Simulation summary

ordered Hf<sub>0.5</sub>Zr<sub>0.5</sub>O<sub>2</sub> in Pc, pair made of a substitutional Mg impurity at the Hf site and H in an interstitial position, net magnetization 1 μB (q = 0), 0 μB (q = -1), metastable geometry for q = -1 by HSE06 + one-dimensional multiphonon theory (remark: one charge is never the lowest (negative U); the host also self-traps holes; from an extrapolated curve; near or past the s-wave limit, so it only shows fast capture; such values missed their lab check badly, and real capture can be far faster) => direct multiphonon capture cross-section at 300 K (hole capture at charge -1) 2.7e-13 cm², direct multiphonon capture cross-section at 150 K (hole capture at charge -1) 5.6e-13 cm², direct multiphonon capture cross-section at 450 K (hole capture at charge -1) 1.7e-13 cm², direct multiphonon capture coefficient at 300 K (hole capture at charge -1) 2e-06 cm³/s, activation energy of the capture cross-section near 300 K (hole capture at charge -1) -0.03 eV